## Cu2ZnGeSe4 (CZGeSe) (space group Fmm2, No. 42)
r2SCAN results
median energy of the optical transitions: 3.301 eV